Calculations on an In atom (bonded to 5 O at 2.06 to 2.37 Å) in low-density non-crystalline InGaZnO$_4$ (mass density 4.75 g/cm³) (sample 6, generated by quenching, no defect introduced) with r²SCAN (remark: such values missed their lab check, which had only other elements; a learned potential made the glass) yield a quadrupole coupling C_Q of ¹¹⁵In of -171 MHz and a field-gradient asymmetry η of 0.85.